Computed values

According to r2SCAN+rVV10//rev-vdW-DF2, NHNH* → 2 NH* on Mo(111) (remark: not checked against measurements) has a ΔE of reaction with adsorbates at infinite separation of -2.15 eV.

According to RPBE//r2SCAN+rVV10, the reaction thiophene → C4H3S* + H* (by C-H scission) on pristine Ru(0001) (1.01 nm² of surface per supercell) (remark: not checked against measurements) has a final-state energy with products adsorbed, relative to reactants at infinite separation of -0.70 eV.